Q: What does r²SCAN give for ScInSn (I41/amd)?
A: The crystal density is 6.71 g/cc, the energy relative to the most stable decomposition products is 16 meV/atom, the cohesion energy is 3.68 eV atom⁻¹ and the N(EF) is 0.40 per eV per atom.